Calculated properties

| formula | symmetry | case | functional | remark | result |
|---|---|---|---|---|---|
| Cd2Zn2S3Te | Amm2 | at 4 GPa | r2SCAN meta-GGA | doubtful | ε<sub>∞</sub> (isotropic average) 6.185; long-wavelength index of refraction (isotropic average) 2.487 |
| Cs<sub>2</sub>K<sub>2</sub>ZnSb<sub>2</sub> | R-3m | - | DFT (PBEsol) | doubtful | ε<sub>∞</sub> (isotropic average) 5.511; long-wavelength index of refraction (isotropic average) 2.348 |
| AlHBr | Immm | - | DFT (PBEsol) | doubtful | ε<sub>∞</sub> (isotropic average) 8.505; long-wavelength index of refraction (isotropic average) 2.916 |
| SbAlO<sub>3</sub> | R3m | - | DFT (PBEsol) | - | ε<sub>∞</sub> (isotropic average) 5.340; long-wavelength index of refraction (isotropic average) 2.311; double refraction (n<sub>e</sub> − n<sub>o</sub>) -0.145 |
| Pb<sub>3</sub>CdSe<sub>4</sub> | C2/m | ε<sub>biax</sub> = -1.5% in the (010) plane | DFT (PBEsol) | doubtful | ε<sub>∞</sub> (isotropic average) 19.80; long-wavelength index of refraction (isotropic average) 4.449 |
| Cs4TlCl5 | I4 | - | DFT (PBEsol) | - | ε<sub>∞</sub> (isotropic average) 2.780; long-wavelength index of refraction (isotropic average) 1.667; double refraction (n<sub>e</sub> − n<sub>o</sub>) -0.003 |
| ordered Y<sub>2</sub>Se<sub>2.5</sub>S<sub>0.5</sub> | P-1 | - | r2SCAN meta-GGA | - | ε<sub>∞</sub> (isotropic average) 6.411; long-wavelength index of refraction (isotropic average) 2.532 |
| ordered Mg<sub>0.5</sub>Zn<sub>0.5</sub>Se | Pna2<sub>1</sub> | - | r2SCAN meta-GGA | - | ε<sub>∞</sub> (isotropic average) 5.141; long-wavelength index of refraction (isotropic average) 2.267 |